Computed values

PBEsol+DMFT predicts that W3Ta2TiAl2 [Pm] has a calculated energy gap of 0.00 eV.
PET-OMat-S (machine-learned potential) gives Lu₂Pd₅B₄ (lutetium palladium boride) [Fmmm] an atomic volume of 13.6 Å3/atom.
LDA gives ZrTe₂ (zirconium ditelluride) [P6₃mc] (uniaxial [11-20] strain of +2.4%) a calculated energy gap of 0.00 eV.
PBEsol gives MnAu₂Sn intermetallic [Fm-3m] (uniaxial [111] strain of +1.5%) a net magnetic moment μ of 1.04 Bohr magnetons per atom.
r2SCAN gives CaPb2Te3 [P-3m1] a formation energy of -0.97 eV atom⁻¹.
r2SCAN predicts that RaSrCaFeO6 [F-43m] has an atomic volume of 13.8 Å3/atom.
r2SCAN gives W2Ru5 [R-3m] an atomic volume of 14.3 Å3/atom.
PBEsol predicts that CrCo7 [P4/mmm] (remark: doubtful) has an atomic volume of 10.3 Å3/atom.
r2SCAN predicts that AuZn2Pb [P4/mmm] has a ρ of 11.20 g/cm3, an average nearest-neighbor distance ⟨d_NN⟩ of 2.840 Å, a unit-cell parameter a of 3.235 Å, a unit-cell edge length c of 7.581 Å and an average distance from the Pb site to its 10 nearest neighbors of 3.257 Å.
HSE12s gives Nb₅Ge₃ (niobium germanide) [I4/mcm] (+1% equibiaxial strain in (100), other strain components zero) a calculated energy gap of 0.00 eV. Experimentally, unstrained Nb5Ge3 (I4/mcm) has a band gap of 0 eV (a metal, no gap).
PBEsol predicts that TiRuRhAl intermetallic [F-43m] (+2.4% equibiaxial strain in (110), other strain components zero) has a calculated energy gap of 0.00 eV.
HSE06 gives wurtzite ZnO [P63mc] (+2.25% shear strain between [11-20] and [1-100]) a m_e* of 0.24 m₀. When unstrained ZnO (P63mc) is measured, the electron mass is 0.28 m_e (density-of-states).